{"compound": "α-cristobalite SiO2(101) surface with 4.9 single silanols/nm²", "system": "etch step (*O)3Sn(OH) + HF(g) + H2O(g) → (*O)3SnF + H2O(g) + H2O(g) (HF replacing OH, with H2O as the proton's relay; Sn in place of the reacting Si atom), 1.63 nm² surface cell", "method": "RPBE//r2SCAN+rVV10", "remark": "r2SCAN+rVV10 missed its lab check on barriers; a barrierless path may exist; a higher saddle may lie on the way; a lower adsorbed state, with the proton already passed, may exist; the saddle covers only a later part of the step", "energy barrier from the adsorbed reactants to the transition state [eV]": 0.20, "overall barrier height (greatest energy of any state above any preceding one, desorption steps included) [eV]": 0.62}
{"compound": "Si(100)-(2×1), with one H on each dimer atom", "system": "etch step (*Si)2(*SiH)SiH + H2O(g) → (*Si)2(*SiH)Si(OH) + H2(g) (H2O replacing H), 1.18 nm² cell", "method": "RPBE//r2SCAN+rVV10", "remark": "r2SCAN+rVV10 missed its lab check on barriers", "intrinsic activation energy (relative to the adsorbed reactant) [eV]": 1.60, "energy of the TS referenced to the separated reactants [eV]": 1.71, "transition-state energy relative to the adsorbed products [eV]": 2.02, "overall barrier height with desorption, max(E_j − E_i) for state j after state i [eV]": 1.71}
{"compound": "β-Si3N4(0001) slab carrying 6.0 OH and 6.0 NH surface groups per nm²", "system": "reaction O-H* + MoO2Br2 → O-MoOBr2(OH)*, 1.50 nm² supercell", "method": "optB88-vdW//r2SCAN+rVV10", "remark": "r2SCAN+rVV10 missed its lab check on barriers; a lower path may exist; the slab has a lower form", "E_a from the adsorbed state [eV]": 1.37, "transition-state energy referenced to the reactants at infinite separation [eV]": 0.54}
{"compound": "otherwise clean Si(001)-2×1", "system": "reaction BH2* → BH* + H* (decomposition of an adsorbed fragment; the group's H moves to a surface Si atom that is three or more bonds from its site, and its B atom bonds to a surface Ge atom that is bonded to its site) at the two atoms of one dimer (Ge-BH2 and Ge-H), 2.36 nm² cell", "method": "r2SCAN+rVV10", "remark": "this method missed its lab check on barriers; a state with two lone dangling bonds may have a lower, spin-polarized form; the surface rearranged as it relaxed", "activation energy barrier (E_a) [eV]": 1.51, "ΔE‡_rev [eV]": 1.32}